Computed values

compound & system & theory & remark & result \\
\hline
amorphous SiO2 & reaction Si-O + HBr → Si-Br + H-O of one molecule with one Si-O bond, at one 1.61 Å bond picked as typical, with the attacked Si bonded to 4 O, and the leaving O to 2 Si at an angle of 158° to the bond, with the molecule beside it, before it reacts & r²SCAN+rVV10 & a learned potential made the glass & internuclear distance r between the attacked silicon and the leaving oxygen 1.61 angstrom; Si–Br distance (attacked atom to the molecule's Br) 6.40 angstrom; internuclear distance r from the transferred H to the Br of the attacking molecule 1.43 angstrom; leaving O–transferred H separation 4.29 angstrom \\
organosilicate glass (SiCOH) with two methyl groups to three Si (modelled as Si27C18O45H54) & reaction Si-O + NH3 → Si-NH2 + H-O of one molecule with one Si-O bond, at one 1.63 Å bond picked for a low transition state, with the attacked Si bonded to 4 O, and the leaving O to 2 Si at an angle of 126° to the bond, with the molecule beside it, before it reacts & r²SCAN+rVV10 & the glass is a bond-switching model & internuclear distance r between the attacked silicon and the leaving oxygen 1.63 angstrom; Si–N distance (attacked atom to the molecule's N) 3.91 angstrom; internuclear distance r from the transferred H to the N of the attacking molecule 1.02 angstrom; leaving O–transferred H separation 3.39 angstrom \\